Computed values

2×1-reconstructed silicon (100) surface with each dimer capped by one OH and one H, every OH at the same end along the row, reaction O-H* + AlCl3 → O-AlCl2* + HCl (first ligand exchange), 1.18 nm² surface cell by RPBE//r2SCAN+rVV10 (remark: r2SCAN+rVV10 missed its lab check on barriers) -> activation barrier (from the adsorbed state) 0.77 eV, transition-state energy (relative to the separated reactants) -0.03 eV, reverse barrier (from the adsorbed products) 0.48 eV
α-cristobalite SiO2(101) with 4.9 single silanols per nm², etch step (*CH2)2(*O)SiF + H2O(g) → (*CH2)(*O)SiF(OH) + *CH3 (H2O breaking the Si-C back bond; CH2 in place of two of the site's O neighbours), 1.63 nm² cell by r2SCAN+rVV10 (remark: this method missed its lab check on barriers) -> activation barrier (from the adsorbed state) 2.16 eV, transition-state energy (relative to the separated reactants) 1.55 eV, reverse barrier 2.19 eV